Simulation summary

[r²SCAN+rVV10] (111)-oriented bixbyite Y2O3 hydroxylated to 3.1 bridging OH per nm² and then covered with 2.1 adsorbed HCl per nm², 1.94 nm² cell (remark: a rebuilt layer, which a real surface needn't reach; from a provisional projection): average Cl–Y ICOHP of added Cl bonded to 3 Y = -2.02 eV, mean Cl-Y bond order (ICOBI) for added Cl bonded to 3 Y = 0.29